{"formula": "zinc-blende aluminum arsenide", "sg": "F-43m", "case": "nickel at the aluminum position, defect conc. 1E20/cm³, zero charge, 3 unpaired e⁻", "xc": "HSE06 (partly with r2SCAN force constants) + T-matrix and Boltzmann transport", "remark": "the same calculation in r2SCAN missed its lab check; leaves out scattering by the defect's spin or reorientation", "mean phonon-defect scattering rate (0.5 THz) [ns⁻¹]": 0.014, "mean phonon-defect scattering rate (1 THz) [ns⁻¹]": 0.24, "mean phonon-defect scattering rate (1.5 THz) [ns⁻¹]": 1.7, "mean phonon-defect scattering rate (2 THz) [ns⁻¹]": 28, "mean phonon-defect scattering rate (3 THz) [ns⁻¹]": 53, "mean phonon-defect scattering rate (4 THz) [ns⁻¹]": 47}
{"formula": "4H-silicon carbide", "sg": "P6_3mc", "case": "nickel at the silicon position, 4H polytype, hexagonal silicon site, q = -2, 2 unpaired spins, without phonon-carrier scattering, defect density 1e20 cm⁻³", "xc": "HSE06 (partly with r2SCAN force constants) + T-matrix and Boltzmann transport", "remark": "the same calculation in r2SCAN missed its lab check on dopants that give free carriers; the defect's scattering is probably a little low; leaves out scattering by the defect's spin or reorientation; from a small supercell, whose images affect the defect strongly", "mean phonon-defect scattering rate (2 THz) [ns⁻¹]": 0.79, "mean phonon-defect scattering rate (3 THz) [ns⁻¹]": 6.1, "mean phonon-defect scattering rate (4 THz) [ns⁻¹]": 56, "mean phonon-defect scattering rate (6 THz) [ns⁻¹]": 230, "mean phonon-defect scattering rate (8 THz) [ns⁻¹]": 110, "mean phonon-defect scattering rate (12 THz) [ns⁻¹]": 97}
{"formula": "indium gallium zinc oxide", "sg": "R3m", "case": "magnesium at the zinc position, ordered model, charge q = 0, n_def = 1×10²⁰ cm⁻³", "xc": "PBEsol (partly with r2SCAN force constants) + T-matrix and Boltzmann transport", "remark": "the same calculation in r2SCAN missed its lab check; the real, disordered material conducts heat much less well", "mean phonon-defect scattering rate (1.5 THz) [ns⁻¹]": 0.30, "mean phonon-defect scattering rate (2 THz) [ns⁻¹]": 0.98}
{"formula": "zinc-blende AlP", "sg": "F-43m", "case": "Fe on Al's site, neutral, 5 unpaired electrons, 1e20 defects/cm³", "xc": "r2SCAN + T-matrix and Boltzmann transport", "remark": "this method missed its lab check; leaves out scattering by the defect's spin or reorientation", "mean phonon-defect scattering rate (1 THz) [ns⁻¹]": 0.081, "mean phonon-defect scattering rate (1.5 THz) [ns⁻¹]": 0.49, "mean phonon-defect scattering rate (2 THz) [ns⁻¹]": 2.0, "mean phonon-defect scattering rate (3 THz) [ns⁻¹]": 37, "mean phonon-defect scattering rate (4 THz) [ns⁻¹]": 76, "mean phonon-defect scattering rate (6 THz) [ns⁻¹]": 60}
{"formula": "bixbyite indium oxide", "case": "interstitial nitrogen, defects of charge +3 at 1 × 10²⁰ cm⁻³, no scattering by free electrons or holes", "xc": "PBEsol (partly with r2SCAN force constants) + T-matrix and Boltzmann transport", "remark": "the same calculation in r2SCAN missed its lab check on dopants that give free carriers; the defect's scattering is probably a little low; rough, as an atom is too loosely held to be harmonic", "mean phonon-defect scattering rate (0.5 THz) [ns⁻¹]": 0.21, "mean phonon-defect scattering rate (1 THz) [ns⁻¹]": 3.5, "mean phonon-defect scattering rate (1.5 THz) [ns⁻¹]": 22, "mean phonon-defect scattering rate (2 THz) [ns⁻¹]": 100, "mean phonon-defect scattering rate (3 THz) [ns⁻¹]": 110, "mean phonon-defect scattering rate (4 THz) [ns⁻¹]": 100}
{"formula": "wurtzite zinc oxide", "sg": "P6_3mc", "case": "interstitial iron, defect charge +2, spin moment 4 μB, concentration 1·10²⁰ cm⁻³, neglecting scattering by free electrons and holes", "xc": "PBEsol (partly with r2SCAN force constants) + T-matrix and Boltzmann transport", "remark": "the same calculation in r2SCAN missed its lab check on dopants that give free carriers; the defect's scattering is probably a little low; leaves out scattering by the defect's spin or reorientation; the longest shear waves are probably too slow; sensitive to a small gap between the defect's levels", "mean phonon-defect scattering rate (0.5 THz) [ns⁻¹]": 0.046, "mean phonon-defect scattering rate (1 THz) [ns⁻¹]": 1.3}
{"formula": "alpha-gallium oxide", "case": "interstitial silicon, defects of charge +4 at 1 × 10²⁰ cm⁻³, no scattering by free electrons or holes", "xc": "PBEsol (partly with r2SCAN force constants) + T-matrix and Boltzmann transport", "remark": "the same calculation in r2SCAN missed its lab check on dopants that give free carriers; the defect's scattering is probably a little low", "mean phonon-defect scattering rate (1.5 THz) [ns⁻¹]": 16, "mean phonon-defect scattering rate (2 THz) [ns⁻¹]": 53, "mean phonon-defect scattering rate (3 THz) [ns⁻¹]": 310, "mean phonon-defect scattering rate (4 THz) [ns⁻¹]": 170, "mean phonon-defect scattering rate (6 THz) [ns⁻¹]": 210, "mean phonon-defect scattering rate (8 THz) [ns⁻¹]": 250}
{"formula": "wurtzite AlN", "sg": "P63mc", "case": "Cr on Al's site, neutral, 3 unpaired electrons, 1e20 defects/cm³", "xc": "PBEsol (partly with r2SCAN force constants) + T-matrix and Boltzmann transport", "remark": "the same calculation in r2SCAN missed its lab check; leaves out scattering by the defect's spin or reorientation; from a small supercell, whose images affect the defect strongly; the force constants are rough; sensitive to a small gap between the defect's levels", "mean phonon-defect scattering rate (2 THz) [ns⁻¹]": 5.6, "mean phonon-defect scattering rate (3 THz) [ns⁻¹]": 71, "mean phonon-defect scattering rate (4 THz) [ns⁻¹]": 190, "mean phonon-defect scattering rate (6 THz) [ns⁻¹]": 140, "mean phonon-defect scattering rate (8 THz) [ns⁻¹]": 84, "mean phonon-defect scattering rate (12 THz) [ns⁻¹]": 65}
{"formula": "wurtzite indium nitride", "case": "titanium at the indium position, defects of charge +1 at 1 × 10²⁰ cm⁻³, no scattering by free electrons or holes", "xc": "PBEsol (partly with r2SCAN force constants) + T-matrix and Boltzmann transport", "remark": "the same calculation in r2SCAN missed its lab check on dopants that give free carriers; the defect's scattering is probably a little low; from a small supercell, whose images affect the defect strongly; the host's gap nearly or wholly closes in this functional", "mean phonon-defect scattering rate (0.5 THz) [ns⁻¹]": 0.011, "mean phonon-defect scattering rate (1 THz) [ns⁻¹]": 0.19, "mean phonon-defect scattering rate (1.5 THz) [ns⁻¹]": 1.1, "mean phonon-defect scattering rate (2 THz) [ns⁻¹]": 4.3, "mean phonon-defect scattering rate (3 THz) [ns⁻¹]": 31, "mean phonon-defect scattering rate (4 THz) [ns⁻¹]": 58}